Simulation summary

formula & method & remark & result \\
\hline
W-substitutional Mn in freestanding ML 2H-WSe2 & r2SCAN+rVV10 & a lower bound, as the guest's own compounds aren't counted; not checked against measurements & neutral defect formation energy under W-rich conditions, with μ_Mn referenced to α-Mn 1.37 eV; neutral defect formation energy under Se-rich conditions, with μ_Mn referenced to α-Mn -0.26 eV \\
Al on Mo's site in free-standing monolayer 2H-MoS2 & HSE06 & not checked against measurements & formation energy in the neutral charge state with chemical potentials from fcc Al and bcc Mo 3.44 eV \\
C on S's site beside a vacancy of S across the layer in free-standing monolayer 2H-WS2 & r2SCAN+rVV10 & not checked against measurements & formation energy when neutral (from graphite and α-S) 5.68 eV \\
h-BN (monolayer, free-standing), defect: Mo_B & r2SCAN+rVV10 & depends on the cell's size; a lower bound, as the guest's own compounds aren't counted; not checked against measurements & neutral defect formation energy (B-rich, Mo from bcc Mo) 6.75 eV; neutral defect formation energy (N-rich, Mo from bcc Mo) 4.07 eV \\